Computed values

formula & symmetry & system & theory & remark & work function [eV] \\
\hline
Sr2IrO3 & Immm & (100) surface, 5.5 Å film & HSEsol & doubtful & 3.3 \\
MoPd2Au2 & P-3m1 & (10-10) surface, 7.2 Å film & hybrid DFT (HSE06) & - & 4.8 \\
Ba$_3$Sr$_3$Mg$_2$ & Immm & (010) surface, 8.9 Å film & SG4 & - & 2.5 \\
EuCuOSe & P4/nmm & (100) surface, 5.9 Å film & DFT (r2SCAN) & - & 4.4 \\